Computed values

When NbAg [P4/nmm] (+1% biaxial strain in the (001) plane) is calculated with DFT-r2SCAN, the out-of-plane strain normal to (001) is -1.009 %. We ran DFT-PBEsol on orthorhombic ZrVSiGe [Pmm2, No. 25] (+1.2% biaxial strain in the (001) plane) and found that its out-of-plane strain normal to (001) is -1.707 %. When tetragonal CsPbI3 (+1% biaxial strain in the (001) plane) is calculated with DFT-PBE, the out-of-plane strain normal to (001) is -0.473 %. When L10 NiFe (-0.5% biaxial strain in the (001) plane) is calculated with DFT-PBE, the out-of-plane strain normal to (001) is 0.491 %.